Computed values

In-Ga-Zn oxide (amorphous, 4:2:3 metal atomic ratio), O atom (bonded to 1 In and 3 Zn at 1.94 to 2.20 Å), quenched sample no. 1, free of defects by LAK on r²SCAN geometries (remark: such values missed their lab check; a learned potential made the glass) → ¹⁷O QCC (C_Q) -2.25 MHz
Zn and Si co-doped wurtzite AlN (16.7% and 16.7% of cation sites, respectively), (0001)-oriented film at -1% biaxial strain, single Al₃₂Zn₈Si₈N₄₈ special quasirandom structure by DFT (LDA) (remark: not checked against measurements) → ε11^S (static, ⊥ c) 8.65, εzz (static, z ∥ c) at constant strain 9.88
process e⁻ + InF₂(OH) → InF₂ + OH⁻ (dissociative attachment, gas phase) by r²SCAN-D4//ωB97X-D3(BJ) (remark: not checked against measurements) → thermochemical threshold at 0 K 1.63 eV
gaseous SnCl3(NMe3), name: trichloro(trimethylamine)tin by ωB97M-V//ωB97X-D3(BJ) (remark: not checked against measurements) → adiabatic ionization energy (AIE) 6.51 eV
decomposition of surface-bound CH₃N to surface-bound CH₂N and hydrogen adatom on W(110) by RPBE//rev-vdW-DF2 (remark: not checked against measurements) → reaction energy for separately adsorbed reactants and products -0.11 eV
CH3N(CH)CH3 adsorbed on Cu(111) by rev-vdW-DF2 → net atoms-in-molecules (AIM) charge of the adsorbate -0.03 e, adsorbate-induced work function change, one adsorbate per 0.9 nm² -1.50 eV, harmonic ν_max of the adsorbate 3051 cm⁻¹
P_Si substitutional defect at the Σ5 (310)[001] symmetric tilt GB in CoSi₂ (fluorite), substitutional at a Si site 3.0 Å from the GB plane, one solute per 0.89 nm² by DFT-r2SCAN (remark: not checked against measurements) → E_seg relative to a substitutional site in bulk CoSi₂ (negative if bound) -0.18 eV
hydroxylated anatase TiO2(001), with 4.7 terminal OH per nm², after adsorbing 6.2 HF per nm², removal of one surface atom as TiF4(g), 1.28 nm² cell by r²SCAN+rVV10 (remark: not checked against measurements; a rebuilt layer, which a real surface needn't reach; an upper bound) → ΔE_removal at the most favorable site found, with any ligands drawn from the surface 3.90 eV